the aqueous cleavage of the Si-H bond of Si(SiH3)F2-H (a cluster model of silicon) by water (helped by NH3), 3 further explicit waters, etchant at 1 mol/L, associative path by ωB97M-V/C-PCM//B3LYP-D4 (remark: this method missed its lab check; the change with temperature is unreliable) → per-bond log10 TST rate (rate in s⁻¹) for 1 M etchant at T = 80 °C 4.4
amorphous mixed oxide of indium, gallium and zinc in the atomic proportions 2:3:1, O atom (bonded to 2 In and 2 Ga; 3.38 Å from the defect) at interstitial H (charge +1; as a hydroxyl; nearest metals Ga at 2.4 Å, Ga at 2.5 Å, Ga at 2.9 Å, Ga at 2.9 Å and In at 3.4 Å) by HSE06 on r²SCAN geometries (remark: such values missed their lab check; a learned potential made the glass) → NQCC C_Q for ¹⁷O -3.89 MHz
beta-Ga2O3 (space group C2/m), C on O's site next to a vacancy of O, on the O site with 3 Ga neighbours at a mean 1.91 Å and the O site with 4 Ga neighbours at a mean 2.01 Å, net spin 1 μB at charge +1 and 0 μB at charge 0, in a metastable form at charge 0 by r²SCAN (remark: one charge is never the lowest (negative U); a lower electronic state was found; such energies were too low in their lab check) → E_abs for electron photoemission to the conduction band from q = 0 (vertical) 1.55 eV
lanthanum and molybdenum co-doped Hf0.5Zr0.5O2, antipolar orthorhombic phase (Pbca), at 12.5% and 6.25% of cation sites, respectively, stress-free, one quasi-random Hf13Zr13La4Mo2O64 cell by r²SCAN (remark: not checked against measurements) → pseudocubic short-axis length 5.117 Å, intermediate edge length of the pseudocubic cell 5.157 Å, pseudocubic long-axis length 5.312 Å
a-InGaZnO4 (6.9 OH/nm²), C atom (in C5HF6O2; bonded to O and 2 C; one of 2 alike) of reacted hexafluoroacetylacetone (enol) (split into C5HF6O2 (on Ga) and H (on O)), coverage 0.86 per nm² by r²SCAN ΔSCF on r²SCAN+rVV10 geometries (remark: not checked against measurements; one small patch, and a learned potential made the glass; the surface is metastable, as it has a lower form; other products may be lower; less sure, as electrons probably drifted into a level that the hole pulls down) → core-level C 1s binding-energy shift (relative to C bonded to O and 2 C in gaseous Hhfac, a mean over 2 such atoms) -1.80 eV, final-state (screening) part of the C 1s shift (relative to C bonded to O and 2 C in gaseous Hhfac, a mean over 2 such atoms) -1.45 eV
added Ta atom in a-Al2O3, charge 0, mean over cells' lowest sites by DD-PBE0 on r²SCAN geometries (remark: not checked against measurements; a learned potential made the glass) → E_sol (ref. free Ta atom) -3.07 eV
bulk SiGe (F-43m) in which 1.56% of the silicon sites are occupied by sulfur (impurity density 3.7×10²⁰ cm⁻³), ordered alloy, periodic array of neutral dopants, at the undoped r2SCAN lattice, site symmetry -43m, no spin-orbit coupling by HSE06 on r²SCAN geometries (remark: not checked against measurements; another form is close in energy, and other methods may prefer it; its carriers are neither clearly free nor bound) → theoretical doped-supercell band gap (filled to empty bands, sampled k-points) 0.173 eV
MoOCl3* dissociation to MoOCl2* + Cl* on Si/Mo(110) with 10.7 Si atoms/nm², 1.12 nm² cell by rev-vdW-DF2 → dTS(Mo-Cl), breaking bond 2.72 Å, magnitude of the imaginary vibrational wavenumber at the saddle point, slab kept rigid 63 cm⁻¹, q_ads(TS), net Bader charge -1.48 e, ZPE(TS) − ZPE(reactant state) 0.00 eV
rutile SnO2 (space group P42/mnm), Mg atom occupying a Sn lattice site, net spin 1 μB at charge -1 and 0 μB at charge -2 by HSE06 (remark: the carrier moves to other atoms on the way, and a lower barrier may exist; such barriers missed their lab check, and real ones can be far lower) → classical hole capture barrier at charge -2 from the configuration coordinate diagram 0.15 eV, hole capture barrier from Marcus theory (initial charge state -2) 0.01 eV
α-Al2O3 (space group R-3c), N on O's site next to Si on Al's site, charge -1, spin 1/2, about C1 symmetry, nucleus: Si with 1 N at 1.68 Å and 2 O at 1.76 to 1.77 Å, part of the defect and with the most spin by r²SCAN on HSE06 geometries (remark: this charge is never the stable one; the isotropic part lacks core polarization) → Si-29 contact hyperfine constant -2048 MHz, b(²⁹Si) (A∥ = a + 2b) -58.1 MHz
zinc-blende InP (space group F-43m), In on P's site, charge +2, spin 1, about C3v symmetry, nucleus: In with 4 In at 2.85 to 3.34 Å, part of the defect and with the most spin by DD-PBE0 on HSE06 geometries (remark: the ground state is unsure; the isotropic part lacks core polarization) → A_iso(¹¹⁵In) -233 MHz, anisotropic ¹¹⁵In hyperfine interaction constant b (A∥ = a + 2b) -78.0 MHz
monoclinic P21/c ZrO2 co-doped with La (12.5%) and Mo (6.25%) on the cation sublattice, stress-free, one quasi-random Zr26La4Mo2O64 cell by r²SCAN+rVV10 (remark: the monoclinic phase is strongly distorted) → CN_eff(La) 6.9, mean bond distance of La to its bonded neighbours 2.402 Å, CN_eff(Zr) 6.1, mean bond distance of Zr to its bonded neighbours 2.126 Å, CN_eff(Mo) 5.3, mean bond distance of Mo to its bonded neighbours 1.890 Å